{"formula": "A15 V₃Au", "case": "Pd-on-Au substitution, on 1 of 8 sublattice sites", "xc": "SevenNet-l3i5 (machine-learned potential)", "substitution energy E_sub [eV]": -0.5}
{"formula": "Sc₄Rh₂PtGa", "sg": "R3̄m, #166", "case": "neutral Sc-site vacancy (14-fold site), supercell of 32 atoms", "xc": "r²SCAN", "mean density of states in a window of roughly ±0.4 eV centred on EF [states/eV per atom]": 0.495}
{"formula": "Ca₂Pt₃AuGe₄", "sg": "P4̄m2, #115", "case": "neutral Ge-site vacancy (site 2 of 3), supercell of 30 atoms", "xc": "r²SCAN", "mean density of states in a window of roughly ±0.4 eV centred on EF [states/eV per atom]": 0.405}
{"formula": "TaIrRh (101̄0) surface", "sg": "P6₃/mmc, #194", "case": "11.4 Å thick film", "xc": "GGA-PBEsol", "γ_surf [J/m^2]": 2.6}
{"formula": "SnSiGe₂", "sg": "Pmm2, #25", "case": "neutral Sn on the Si site (site 3 of 3), supercell of 32 atoms", "xc": "HSE", "calculated widest band gap in the vicinity of the Fermi level [eV]": 0.407, "calculated energy gap between occupied and unoccupied states [eV]": 0.407}
{"formula": "Hf₄TiCN₄", "sg": "I4/m, #87", "case": "As-on-N substitution, on 1 of 16 sublattice sites", "xc": "vdW-DF3-opt2", "mean density of states in a window of roughly ±0.4 eV centred on EF [states/eV per atom]": 0.327}
{"formula": "Cd6S5Se", "sg": "P31m", "case": "neutral Cd vacancy (site 2 of 3), 36-atom cell", "xc": "DFT-LDA", "remark": "doubtful: the moment doesn't fit the electron count, so bands are partly filled on this k-mesh", "net spin magnetic moment per cell [μ_B]": 0.815, "largest atomic spin magnetic moment [μ_B]": 0.170}
{"formula": "AlIn₄GaP₄As₂", "sg": "Cm, #8", "xc": "MACE-MPA-0 (machine-learned potential)", "ΔHf [eV atom⁻¹]": -0.3}
{"formula": "Eu₂PtCuAl₄", "sg": "Pm, #6", "xc": "HSE", "magnetic moment [Bohr magnetons per atom]": 1.8}
{"formula": "VCr₂ (001) surface", "sg": "I4/mmm, #139", "case": "8.6 Å thick film", "xc": "r²SCAN", "remark": "doubtful", "magnetic moment [Bohr magnetons per atom]": 0.7}
{"formula": "Ba2SiS4", "sg": "P21/m", "case": "neutral Ba vacancy (11-fold site), 28-atom cell, from the pure elements", "xc": "AM05", "remark": "doubtful: it includes the strain energy of another functional's geometry", "defect formation energy [eV]": 7.3}
{"formula": "Cu₂CdGeTe₄", "sg": "I4̄2m, #121", "case": "In-on-Cd substitution, on 1 of 5 sublattice sites", "xc": "vdW-DF3-opt1", "remark": "doubtful: it includes the strain energy of another functional's geometry", "substitution energy E_sub [eV]": 0.2}
{"formula": "HfSc2MnRu2", "sg": "I4/mmm", "xc": "r²SCAN", "remark": "doubtful: it includes the strain energy of another functional's geometry", "ΔHf [eV atom⁻¹]": -0.5}
{"formula": "NbTe₄ (100) surface", "sg": "P4/mcc, #124", "case": "19.5 Å thick film", "xc": "AM05", "electron work function [eV]": 4.7}
{"formula": "RbLaS₂", "sg": "R3̄m, #166", "case": "neutral La-site vacancy, 28-site supercell, all Δμ = 0 relative to the elemental phases", "xc": "HSE", "remark": "doubtful: it includes the strain energy of another functional's geometry", "defect formation energy [eV]": 11.3}
{"formula": "TaMoB", "sg": "Cmcm", "case": "(001) surface, 4.7 Å film", "xc": "GGA-PBEsol", "mean density of states in a window of roughly ±0.2 eV centred on EF [states/eV per atom]": 0.481}